Calculated properties

At the rev-vdW-DF2//r2SCAN+rVV10 level, tris(acetylacetonato)ruthenium adsorbed on a full inhibitor layer of bis(dimethylamino)dimethylsilane (bound by SiMe2(NMe2)2 + H* → SiC4H12N* + C2H7N; 2.1 per nm²) on amorphous SiO<sub>2</sub> surface bearing 4.1 OH groups per nm² (1.45 nm² cell) (remark: not checked against measurements; crowded by its periodic images; one patch of a glass that a learned potential made; the slab has a lower form) shows a molecular adsorption energy (negative if bound) of -0.82 eV.